## In₅Y in Cmmm, orthorhombic
r2SCAN meta-GGA results
unscreened plasma energy of free electrons: 5.87 eV
least unscreened plasma energy over polarisations: 5.46 eV
lowest plasmon: 11.71 eV
plasmonic quality −ε1/ε2 at 633 nm: 0.82
sunlight absorbed by an opaque piece: 22 %
daylight through a 10 nm film: 13 %

## Ru₄YP₂ in P4₂/mnm, tetragonal
r2SCAN meta-GGA results
absorption of a small sphere in water (400 to 700 nm): 11 μm²/μm³
absorption of a small sphere in water (700 to 1350 nm): 3.6 μm²/μm³

## PtSbS4 in C2/m
r2SCAN+rVV10 results
permittivity at 633 nm (ε1): 13
permittivity at 633 nm (ε2): 4.9

## ZnMg₄Y in Pmma, orthorhombic
r2SCAN meta-GGA results
interband ε2 (3 eV): 8.1
interband ε2 (5 eV): 3.1